Calculated properties

NdOCl (No. 67), +1% uniaxial strain along [100] by PBE → distance from oxygen to the furthest atom in its first coordination sphere 2.342 Å, avg. transverse strain εT -0.343 %
ferberite (FeWO4) (No. 13), +0.8% uniaxial strain along [001] by PBE → distance from oxygen to the furthest atom in its first coordination sphere 2.132 Å, avg. transverse strain εT -0.232 %
ZrO2 (No. 29), +2% biaxial strain in the (100) plane by PBE → distance from oxygen to the furthest atom in its first coordination sphere 2.319 Å, εzz (z normal to the (100) plane) -1.327 %
MgZnO2 (No. 65), +1.6% biaxial strain in the (001) plane by PBE → distance from oxygen to the furthest atom in its first coordination sphere 2.041 Å, εzz (z normal to the (001) plane) -1.403 %